First-principles data

Formula & Space group & System & Method & Cell volume per atom [Å3/atom] \\
\hline
chalcopyrite zinc tin diphosphide & I-42d & -1% equibiaxial strain in (001) & PBEsol+D3(BJ) & 21.4 \\
Hf4ZrN4 & I4/m & -1.5% biaxial strain in the (001) plane & PET-MAD-S 1.6 (machine-learned potential) & 12.7 \\
Ba5SnS6 & C2/m & -3% equibiaxial strain in (100) & r²SCAN & 30.7 \\
La2Ag2AlInGa4 & Pmm2 & - & MACE-MPA-0 (machine-learned potential) & 22.0 \\
K2Cd2STeSe & Cm & -1.5% biaxial strain in the (001) plane & GGA-PBEsol & 30.3 \\
Pd7Pb & Fm-3m & - & r²SCAN & 15.9 \\
Hf15Ru & Pm-3m & - & GGA-PBEsol & 20.7 \\
Mg2SnSiAs4 & I-4 & - & LDA & 24.7 \\
RuPd3Ir2Si3 & Cm & - & GGA-PBEsol & 13.9 \\
PtAgSn6 & R-3 & - & HSE & 25.1 \\
NaHCl2 & Pnnm & ε_[010] = +1.5%, uniaxial & r²SCAN & 20.7 \\
GeSe2 (germanium(IV) selenide) & P3121 & - & PBEsol+D3(BJ) & 24.3 \\
PdNiInSn & P4mm & -2.4% uniaxial strain along [001] & SOGGA & 16.9 \\
K2Li2CuPdS4 & Cm & - & GGA-PBEsol & 21.1 \\
Ti3NiRh2 & P4/mmm & - & LDA & 13.6 \\
FeNi5Pt & Imm2 & - & GGA-PBEsol & 11.3 \\
CrRh3 & Pm-3m & ε_[111] = +2.4%, uniaxial & r²SCAN & 13.8 \\
CdSr2MoO5 & Immm & - & LDA & 15.2 \\
SiBiSe3 & R-3 & - & optPBE-vdW & 28.8 \\
Al7P6Sb & Cm & ε_[010] = +1.5%, uniaxial & r²SCAN & 21.7 \\
SnC (tin monocarbide) & R3m & - & PET-OMAD-S (machine-learned potential) & 15.9 \\
Hg2Cd3S4Te & R3m & +0.75% equibiaxial strain in (10-10) & GGA-PBEsol & 26.9 \\
TiMo3Se6Te2 & Imm2 & +1.5% equibiaxial strain in (010) & rev-vdW-DF2 & 22.3 \\
SrCaLa2Ag2Se6 & Pm & - & r²SCAN & 27.3 \\